Computed values

r2SCAN run on Cd2MnO3 (cadmium manganese oxide) [P-3m1] finished: crystallographic density Dx = 7.311 g/cm3, average nearest-neighbor distance = 2.289 angstrom, lattice parameter along the a axis = 3.269 angstrom, c lattice constant = 8.045 angstrom, mean bond length between the Cd site and its 6 nearest neighbours = 2.360 angstrom
r2SCAN run on LiTi2C [R-3m] finished: crystallographic density Dx = 3.106 g/cm3, average nearest-neighbor distance = 2.341 angstrom, lattice parameter along the a axis = 3.060 angstrom, c lattice constant = 22.68 angstrom, mean bond length between the Li site and its 12 nearest neighbours = 3.119 angstrom
PBEsol run on intermetallic CuCo4 [I4/m] finished: crystallographic density Dx = 9.425 g/cm3, average nearest-neighbor distance = 2.427 angstrom, lattice parameter along the a axis = 5.493 angstrom, c lattice constant = 3.494 angstrom, mean bond length between the Cu site and its 12 nearest neighbours = 2.468 angstrom
r2SCAN run on zincblende CaAs finished: crystallographic density Dx = 2.526 g/cm3, average nearest-neighbor distance = 2.907 angstrom, lattice parameter along the a axis = 6.712 angstrom, shortest distance between calcium and a neighbouring atom = 2.907 angstrom
r2SCAN run on In8N3As4P [P3m1] finished: crystallographic density Dx = 5.839 g/cm3, average nearest-neighbor distance = 2.371 angstrom, lattice parameter along the a axis = 3.996 angstrom, c lattice constant = 26.55 angstrom, mean bond length between the P site and its 4 nearest neighbours = 2.511 angstrom
PBEsol run on Hg2Mg4SeTe5 [P3m1] finished: crystallographic density Dx = 5.167 g/cm3, average nearest-neighbor distance = 2.741 angstrom, lattice parameter along the a axis = 4.524 angstrom, c lattice constant = 22.03 angstrom, mean bond length between the Mg site and its 4 nearest neighbours = 2.750 angstrom
r2SCAN run on In4AlNSb4 [R3m] finished: crystallographic density Dx = 5.433 g/cm3, average nearest-neighbor distance = 2.612 angstrom, lattice parameter along the a axis = 4.387 angstrom, c lattice constant = 54.30 angstrom, mean bond length between the N site and its 4 nearest neighbours = 2.455 angstrom
PBEsol run on intermetallic Fe6CoPt2Ru [P4mm] finished: crystallographic density Dx = 12.08 g/cm3, average nearest-neighbor distance = 2.510 angstrom, lattice parameter along the a axis = 2.706 angstrom, c lattice constant = 16.63 angstrom, mean bond length between the Ru site and its 13 nearest neighbours = 2.642 angstrom
PBEsol run on intermetallic Mn2Fe3Pt2Co [Pmm2] finished: crystallographic density Dx = 11.79 g/cm3, average nearest-neighbor distance = 2.534 angstrom, lattice parameter along the a axis = 3.120 angstrom, cell length b = 5.702 angstrom, c lattice constant = 5.751 angstrom, mean bond length between the Co site and its 12 nearest neighbours = 2.658 angstrom
r2SCAN run on intermetallic Hf7Rh6 [R-3m] finished: crystallographic density Dx = 13.59 g/cm3, average nearest-neighbor distance = 2.710 angstrom, lattice parameter along the a axis = 5.423 angstrom, c lattice constant = 26.87 angstrom, average distance from the Hf site to the atoms in its nearest-neighbour shell = 3.045 angstrom
r2SCAN run on Sn5S2Se2Te [R3m] finished: crystallographic density Dx = 5.672 g/cm3, average nearest-neighbor distance = 2.875 angstrom, lattice parameter along the a axis = 4.232 angstrom, c lattice constant = 53.40 angstrom, mean bond length between the Sn site and its 6 nearest neighbours = 3.033 angstrom
HSE06 run on Cd3Pb3Se2Te4 [Cm] finished: crystallographic density Dx = 6.517 g/cm3, average nearest-neighbor distance = 2.793 angstrom, lattice parameter along the a axis = 20.66 angstrom, cell length b = 4.502 angstrom, c lattice constant = 9.575 angstrom, interaxial angle β in the conventional cell = 111.4 °
r2SCAN+rVV10 run on TiZrVTe6 [Cm] finished: crystallographic density Dx = 6.269 g/cm3, average nearest-neighbor distance = 2.778 angstrom, lattice parameter along the a axis = 14.86 angstrom, cell length b = 3.812 angstrom, c lattice constant = 9.442 angstrom, interaxial angle β in the conventional cell = 108.9 °
rVV10 run on AsSI [P-1] finished: crystallographic density Dx = 4.365 g/cm3, average nearest-neighbor distance = 2.530 angstrom, lattice parameter along the a axis = 4.008 angstrom, cell length b = 6.739 angstrom, c lattice constant = 7.127 angstrom, mean bond length between the I site and its 3 nearest neighbours = 3.145 angstrom
r2SCAN run on intermetallic Ta3Ni [Pm-3n] finished: crystallographic density Dx = 15.38 g/cm3, average nearest-neighbor distance = 2.607 angstrom, lattice parameter along the a axis = 5.065 angstrom, mean bond length between the Ni site and its 12 nearest neighbours = 2.831 angstrom
PBEsol run on Na2ZnBr2I2 [P1] finished: crystallographic density Dx = 3.436 g/cm3, average nearest-neighbor distance = 2.587 angstrom, lattice parameter along the a axis = 6.333 angstrom, cell length b = 6.454 angstrom, c lattice constant = 7.576 angstrom, mean bond length between the Na site and its 4 nearest neighbours = 2.960 angstrom